DFT results

rhombohedral Al7P4Sb3 [R3, rhombohedral] by PET-MAD-S 1.6 (machine-learned potential) => second-order elastic constant C44 33.70 GPa, Poisson's ratio νH in the Hill approximation 0.257, empirical Vickers hardness estimate 5.699 GPa, longitudinal acoustic velocity (polycrystalline average) 5.867 km s⁻¹, polycrystalline transverse sound velocity 3.355 km s⁻¹, elastic Debye temperature θD 384.8 K
hexagonal YZn3N3 [P63/mmc, hexagonal] by PET-OMat-S+D3(BJ) (machine-learned potential) => second-order elastic constant C44 69.82 GPa, Poisson's ratio νH in the Hill approximation 0.267
tetragonal PtAu8 [I4/mmm, tetragonal] by EAM (force field) => second-order elastic constant C44 43.93 GPa, Poisson's ratio νH in the Hill approximation 0.421, longitudinal acoustic velocity (polycrystalline average) 3.230 km s⁻¹, polycrystalline transverse sound velocity 1.193 km s⁻¹, elastic Debye temperature θD 157.6 K
tetragonal LiAgGa2S4 [I-4, tetragonal] by HSE06 => second-order elastic constant C44 33.75 GPa, Poisson's ratio νH in the Hill approximation 0.310, longitudinal acoustic velocity (polycrystalline average) 4.783 km s⁻¹, polycrystalline transverse sound velocity 2.510 km s⁻¹, elastic Debye temperature θD 303.3 K
Cd4HgS2Se3 [R3m] by PBEsol => second-order elastic constant C44 13.66 GPa, Poisson's ratio νH in the Hill approximation 0.371, longitudinal acoustic velocity (polycrystalline average) 3.609 km s⁻¹, polycrystalline transverse sound velocity 1.634 km s⁻¹, elastic Debye temperature θD 182.9 K
hexagonal NaIBr2 [P63/mmc, hexagonal] by PET-OMat-S (machine-learned potential) => second-order elastic constant C44 1.37 GPa, Poisson's ratio νH in the Hill approximation 0.378
hexagonal Zr6Ga2P [P-62m, hexagonal] by PET-OMat-S (machine-learned potential) => second-order elastic constant C44 67.74 GPa, largest normal-mode wavenumber at the simulation cell's Brillouin-zone center 367.3 cm^-1, Poisson's ratio νH in the Hill approximation 0.280, longitudinal acoustic velocity (polycrystalline average) 5.382 km s⁻¹, polycrystalline transverse sound velocity 2.976 km s⁻¹, elastic Debye temperature θD 363.5 K
tetragonal MnAlSi [P4/nmm, tetragonal] by r²SCAN (remark: doubtful) => second-order elastic constant C44 72.73 GPa, Poisson's ratio νH in the Hill approximation 0.246, longitudinal acoustic velocity (polycrystalline average) 7.467 km s⁻¹, polycrystalline transverse sound velocity 4.334 km s⁻¹, elastic Debye temperature θD 595.3 K
tetragonal MgHfIr2 [P4/mmm, tetragonal] by PET-MAD-S 1.6 (machine-learned potential) => second-order elastic constant C44 94.48 GPa, Poisson's ratio νH in the Hill approximation 0.313, longitudinal acoustic velocity (polycrystalline average) 4.116 km s⁻¹, polycrystalline transverse sound velocity 2.147 km s⁻¹, elastic Debye temperature θD 282.8 K
ScAgGa [P63/mmc] by PET-MAD-S 1.6 (machine-learned potential) => second-order elastic constant C44 38.87 GPa, Poisson's ratio νH in the Hill approximation 0.276, longitudinal acoustic velocity (polycrystalline average) 4.736 km s⁻¹, polycrystalline transverse sound velocity 2.636 km s⁻¹, elastic Debye temperature θD 331.2 K
hexagonal Co4Fe3Ni [P-6m2, hexagonal] by MEAM (force field) => second-order elastic constant C44 75.26 GPa, largest normal-mode wavenumber at the simulation cell's Brillouin-zone center 314.7 cm^-1, Poisson's ratio νH in the Hill approximation 0.337, longitudinal acoustic velocity (polycrystalline average) 6.053 km s⁻¹, polycrystalline transverse sound velocity 3.001 km s⁻¹, elastic Debye temperature θD 446.1 K
rhombohedral Mg4NiAu2 [R-3m, rhombohedral] by PET-OMat-S (machine-learned potential) => second-order elastic constant C44 28.31 GPa, Poisson's ratio νH in the Hill approximation 0.317, longitudinal acoustic velocity (polycrystalline average) 3.854 km s⁻¹, polycrystalline transverse sound velocity 1.996 km s⁻¹, elastic Debye temperature θD 251.8 K
cubic thallium hexafluorogermanate [Fm-3m, cubic] by PBEsol => second-order elastic constant C44 6.62 GPa, Poisson's ratio νH in the Hill approximation 0.368, longitudinal acoustic velocity (polycrystalline average) 2.213 km s⁻¹, polycrystalline transverse sound velocity 1.011 km s⁻¹, elastic Debye temperature θD 131.8 K
CdGa2HfO6 [P-3m1] by MACE-MPA-0 (machine-learned potential) => second-order elastic constant C44 64.04 GPa, Poisson's ratio νH in the Hill approximation 0.344, longitudinal acoustic velocity (polycrystalline average) 5.700 km s⁻¹, polycrystalline transverse sound velocity 2.780 km s⁻¹, elastic Debye temperature θD 405.0 K
rhombohedral InGa4N2As3 [R3m, rhombohedral] by PBEsol => second-order elastic constant C44 33.74 GPa, Poisson's ratio νH in the Hill approximation 0.297, empirical Vickers hardness estimate 5.740 GPa, longitudinal acoustic velocity (polycrystalline average) 4.801 km s⁻¹, polycrystalline transverse sound velocity 2.579 km s⁻¹, elastic Debye temperature θD 322.5 K
Sr2CaP2O8 [R-3m] by MACE-MPA-0 (machine-learned potential) => second-order elastic constant C44 36.30 GPa, Poisson's ratio νH in the Hill approximation 0.299, longitudinal acoustic velocity (polycrystalline average) 6.028 km s⁻¹, polycrystalline transverse sound velocity 3.227 km s⁻¹, elastic Debye temperature θD 458.0 K